[RPBE on r2SCAN geometries] bare Si(111), with adatoms and rest atoms (2×2), one impact of a neutral 25 eV Ar atom, impinging normally, impact parameters 1.28 Å (Si, 1.3 Å below the top) and 1.35 Å (Si, 1.8 Å below the top), slab 0 K (remark: not checked against measurements; not converged with the k-mesh; one trajectory, not a mean): reaction energy for initial slab + free projectile → relaxed slab + outgoing species at rest = 4.44 eV
[r²SCAN] α-quartz SiO2(0001) with 9.7 geminal silanols per nm² after substituting Cl for 9.7 OH per nm², one impact of a neutral 25 eV Ar atom, normal incidence, impact parameter 1.93 Å to Cl (0.7 Å above the top) and 0.54 Å to O (1.4 Å below the top), slab at 0 K (remark: not checked against measurements; a longer run might end differently; one trajectory, not a mean; too near zero to tell its sign): post-impact energy change, relaxed slab holding the Ar plus departed species at rest, referenced to the pristine slab plus free projectile = -0.03 eV